monoclinic InGaZnO<sub>4</sub> (space group P2/m), silicon–vacancy complex (Si<sub>Ga</sub>–V<sub>O</sub>), cation-ordered model, O sublattice site surrounded by 2 Ga + 2 Zn at 1.99 Å on average, spin moment 1 μB at charge +2 and 0 μB at charge +1, higher-energy local minimum at charge +2 | HISS (remark: one charge is never the lowest (negative U); the pair isn't bound at some charges; this method missed its lab check) | charge-state transition level (+2/+1) referenced to the VBM: 2.38 eV | charge-state transition level (+2/+1) under the CBM: 1.67 eV
AlN, germanium–silicon complex (Ge<sub>Al</sub>–Si<sub>Al</sub>), lowest-energy configuration for each charge state | r2SCAN meta-GGA (remark: the pair may not be bound; its two charges lie on unlike sites or axes; not checked against measurements) | charge-state transition level (+2/0) referenced to the VBM: 3.48 eV | d(E<sub>T</sub> − E<sub>V</sub>)/dp, +2/0 level: 22 meV/GPa | rate of change with pressure of E<sub>C</sub> − E<sub>T</sub> for the (+2/0) level: 20 meV/GPa
monoclinic HfO<sub>2</sub> (space group P2<sub>1</sub>/c), cerium replacing hafnium | r²SCAN with HSE06 band edges (remark: less sure for a partly filled d or f shell; the host's gap may be too narrow; not checked against measurements) | charge-state transition level (0/−1) referenced to the VBM: 3.74 eV | charge-state transition level (0/−1) under the CBM: 1.95 eV
zinc-blende AlAs (space group F-43m), interstitial Mo | r²SCAN with HSE06 band edges (remark: a lower state may be missing; less sure for a partly filled d or f shell) | charge-state transition level (+2/+1) referenced to the VBM: 0.48 eV | charge-state transition level (+2/+1) under the CBM: 1.61 eV | charge-state transition level (+1/0) referenced to the VBM: 1.04 eV | charge-state transition level (+1/0) under the CBM: 1.05 eV
monoclinic ordered In<sub>0.125</sub>Al<sub>0.875</sub>N (space group Cm), zirconium replacing indium, ordered alloy | r²SCAN with HSE06 band edges + a polaron self-interaction correction (remark: less sure for a partly filled d or f shell; the host's gap may be too narrow; this method missed its lab check) | charge-state transition level (+1/0) referenced to the VBM: 4.18 eV | charge-state transition level (+1/0) under the CBM: 0.35 eV
C (space group Fd-3m), In on C's site | r²SCAN with HSE06 band edges (remark: not converged with the cell's size; the host's gap may be too narrow; this method missed its lab check) | charge-state transition level (+1/0) referenced to the VBM: 0.97 eV | charge-state transition level (+1/0) under the CBM: 4.33 eV | charge-state transition level (0/−1) referenced to the VBM: 1.84 eV | charge-state transition level (0/−1) under the CBM: 3.46 eV
corundum-type Ga<sub>2</sub>O<sub>3</sub>, manganese replacing gallium | DD-RSH-CAM (remark: less sure for a partly filled d or f shell; the host's gap may be too wide; this method missed its lab check) | charge-state transition level (+1/0) referenced to the VBM: 2.48 eV | charge-state transition level (+1/0) under the CBM: 3.42 eV | charge-state transition level (0/−1) referenced to the VBM: 3.73 eV | charge-state transition level (0/−1) under the CBM: 2.18 eV
sinoite (Si<sub>2</sub>ON<sub>2</sub>), interstitial chlorine | DD-RSH-CAM (remark: a lower state may be missing; a charge may not be stable; the host's gap may be too wide; this method missed its lab check) | charge-state transition level (+1/0) referenced to the VBM: 2.53 eV | charge-state transition level (+1/0) under the CBM: 5.57 eV | charge-state transition level (0/−1) referenced to the VBM: 2.71 eV | charge-state transition level (0/−1) under the CBM: 5.40 eV
isolated Al atom dissolved interstitially in a-C:H (H atomic fraction 36%), mean of per-cell minimum-energy sites | PBEsol on r²SCAN geometries (remark: not checked against measurements; the glass is a bond-switching model; charge or spin leaves the guest in some cells; an electronic state is unsure) | charge-state transition level (+1/0) referenced to the VBM: 0.63 eV
Cl on Bi's site in free-standing monolayer BiOCl | r²SCAN+rVV10+SOC (remark: one charge is never the lowest in HSE06 (negative U); such values missed their lab check) | charge-state transition level (+2/+1) referenced to the VBM: 0.33 eV | charge-state transition level (+2/+1) under the CBM: 2.52 eV | ε(+2/+1) − E<sub>vac</sub>: -7.41 eV | charge-state transition level (+1/0) referenced to the VBM: 0.14 eV | charge-state transition level (+1/0) under the CBM: 2.71 eV | ε(+1/0) − E<sub>vac</sub>: -7.60 eV
4H-SiC, oxygen–oxygen complex (O<sub>C</sub>–O<sub>C</sub>), lowest-energy configuration for each charge state | r2SCAN meta-GGA (remark: not checked against measurements) | charge-state transition level (0/−1) referenced to the VBM: 2.60 eV | d(E<sub>T</sub> − E<sub>V</sub>)/dp, 0/-1 level: -1 meV/GPa | rate of change with pressure of E<sub>C</sub> − E<sub>T</sub> for the (0/-1) level: 4 meV/GPa
orthorhombic Si<sub>2</sub>CN<sub>4</sub> (space group Aea2), aluminum replacing silicon | DD-RSH-CAM (remark: a lower state may be missing; this method missed its lab check) | charge-state transition level (+1/0) referenced to the VBM: 0.88 eV | charge-state transition level (+1/0) under the CBM: 6.59 eV | charge-state transition level (0/−1) referenced to the VBM: 1.56 eV | charge-state transition level (0/−1) under the CBM: 5.91 eV
trigonal Te (space group P3121), Sn on Te's site | HSE06 hybrid DFT (remark: an unsure finite-size correction; spin-orbit coupling matters here, and is left out; may be too deep; a charge may not be stable; this method missed its lab check) | charge-state transition level (0/−1) referenced to the VBM: 0.08 eV | charge-state transition level (0/−1) under the CBM: 0.64 eV | charge-state transition level (−1/−2) referenced to the VBM: 0.18 eV | charge-state transition level (−1/−2) under the CBM: 0.54 eV
hexagonal La<sub>2</sub>O<sub>3</sub>, interstitial fluorine | r²SCAN with HSE06 band edges (remark: a lower state may be missing; r2SCAN misplaces the host's 4f levels; the host's gap may be too narrow; the carriers probably lie mostly on the host's atoms; the guest may have taken a host atom's site) | charge-state transition level (+1/−1) referenced to the VBM: 1.47 eV | charge-state transition level (+1/−1) under the CBM: 3.82 eV
cubic Y<sub>2</sub>O<sub>3</sub>, magnesium replacing yttrium, Wyckoff position 24d, coordinated by 6 O at an average distance of 2.28 Å | HSE06 hybrid DFT (remark: a charge may not be stable; the host's gap may be too narrow; not checked against measurements) | charge-state transition level (+3/+2) referenced to the VBM: 0.06 eV | charge-state transition level (+3/+2) under the CBM: 5.59 eV
m-ZrO<sub>2</sub>, iron replacing zirconium | r²SCAN with HSE06 band edges (remark: less sure for a partly filled d or f shell; a charge may not be stable; the host's gap may be too narrow; this method missed its lab check) | charge-state transition level (+1/0) referenced to the VBM: 1.16 eV | charge-state transition level (+1/0) under the CBM: 4.05 eV | charge-state transition level (0/−1) referenced to the VBM: 1.29 eV | charge-state transition level (0/−1) under the CBM: 3.92 eV